When Sr4CrFeO6 in C2/m (-1.6% uniaxial strain along [001]) is calculated with MACE-MPA-0 (machine-learned potential), the volume is 15.5 Å³/atom.